With DFT (PBEsol), we obtain for a neutral boron monovacancy in hexagonal CaVB₄ in No. 191 (supercell of 24 atoms) a density of states within about 0.4 eV of the Fermi energy of 0.374 states/eV per atom. With DFT (PBEsol), we obtain for a neutral zinc monovacancy (site 3 of 3) in monoclinic CdZn₆S₇ in No. 5 (supercell of 28 atoms) (remark: doubtful) a total magnetization of the cell of 0.245 μ_B and a largest local magnetic moment (spin contribution) of 0.053 μ_B.